Compound & Space group & Case & Functional & Remark & Result \\
\hline
amorphous In-Ga-Zn oxide (In:Ga:Zn = 5:1:6) & - & O atom (bonded to 3 In and 1 Zn; 3.51 Å from the defect) at interstitial H (charge +1; as a hydroxyl; nearest metals In at 2.5 Å, In at 2.6 Å, In at 2.7 Å, Ga at 2.7 Å and Zn at 3.0 Å) & r2SCAN & such values missed their lab check; a learned potential made the glass & quadrupole coupling C_Q of ¹⁷O 3.69 MHz; field-gradient asymmetry η 0.11 \\
GaAs & F-43m & ordered alloy with Si on 1 of 8 As sites, neutral Ga8As7Si cell of symmetry F-43m, in shear on (111) along [11-2], other stresses relaxed & HSE06 on r²SCAN geometries & not checked against measurements; a rough estimate, from a coarse k-mesh; earlier instabilities weren't tested & ideal shear strength (estimated at r2SCAN's peak strain) 6.67 GPa \\
a rearranged form of fluorinated hexagonal La2O3(0001), with F, after replacing 2.5 O per nm² by 2 F each & - & 1.20 nm² cell & r²SCAN+rVV10 & a rebuilt layer, which a real surface needn't reach & number of broken back bonds in the cell 1 \\
wurtzite ZnO & P63mc & Sn on Zn's site next to interstitial H, net spin 1 μB at charge +2 and 0 μB at charge +1 & HSE06 & one charge is never the lowest (negative U); the pair isn't bound at some charges; such barriers missed their lab check, and real ones can be far lower & classical capture barrier from the configuration-coordinate curves (electron capture at charge +2) 0.21 eV; Marcus capture barrier (electron capture at charge +2) 0.17 eV; classical capture barrier from the configuration-coordinate curves (hole capture at charge +1) 0.00 eV; Marcus capture barrier (hole capture at charge +1) 0.00 eV \\
N_O point defect close to the interface of amorphous Al2O3 on amorphous In3GaZn2O8 & - & depth in a-In3GaZn2O8 = 6.9 Å, relative to interface 1 & HSE06 & one site in one model; shallow levels aren't counted; includes a wider rearrangement of the stack; a more oxidized form may be more stable & stable charge with the Fermi level at the VBM of amorphous In3GaZn2O8 5 e; stable charge with the Fermi level at the CBM of amorphous In3GaZn2O8 -1 e \\
pristine β-Si3N4(10-10) & - & C atom (in C5H7O2; bonded to 3 H and C; one of 2 alike) of reacted acetylacetone (enol) (split into C5H7O2 (on Si) and H (on N)), areal coverage of 0.76 per square nanometer & r²SCAN on r²SCAN+rVV10 geometries & other products may be lower & Bader charge of C (ground state) -0.01 e; range of the initial-state C 1s shifts over the like atoms (highest less lowest) 0.24 eV \\
diamond-cubic Ge & - & silicon–silicon defect pair (Si_Ge–Si_Ge), 0 charge state, lattice parameters fixed at experimental values & r2SCAN & such values missed their lab check; one k-point can split like atoms by about 0.3 eV & initial-state Ge 2p binding-energy shift from the perfect crystal (mean over 6 atoms 3.0 Å from the defect's centre) -0.02 eV; initial-state Ge 2p binding-energy shift from the perfect crystal (mean over 8 atoms 4.2 Å from the defect's centre) 0.00 eV; initial-state Ge 2p binding-energy shift from the perfect crystal (mean over 2 atoms 5.0 Å from the defect's centre) 0.02 eV \\
hydroxylated monoclinic HfO2(001), with 7.6 bridging OH per nm² & - & surface Hf atom (bonded to 6 O, and to O of the adsorbate; 1.1 Å below the adsorbate-free surface's top heavy atom) beside intact adsorbed acetylacetone (enol), coverage 0.95 per nm² & PBEsol ΔSCF on r²SCAN+rVV10 geometries & its lab check passed, but had no case like this; its calibration, in a metal, may not carry over; at best metastable, as a reacted form is lower; less sure for a transition metal in a compound & core-level Hf 4f7/2 binding energy (from the vacuum level of the adsorbate-free surface, calibrated to one measured line) 21.02 eV \\